Simulation summary

## rhombohedral ScNbC$_{2}$ (11-20) (space group R-3m, no. 166), 6.4 Å thick film
GGA-PBEsol results
mean distance to the nearest neighbour: 2.082 Å
distance between the film's outermost nuclei: 4.706 Å
shortest distance between two atoms: 2.020 Å